crystal & case & theory & remark & infrared intensity I_⊥ (per cell, field perpendicular to the surface plane) [km/mol] \\
\hline
amorphous SiO2 with 4.1 OH per nm² & band of the Mo-O stretch of O bonded to Mo (one mode per cell) at the reacting site before the step O-H* + O-MoOCl3* → (O)2MoOCl2* + HCl (earlier: MoOCl4 binds at O-H and loses Cl as HCl), 1.5 nm² cell & PBEsol & not checked against measurements; one small patch, and a learned potential made the glass & 0.3 \\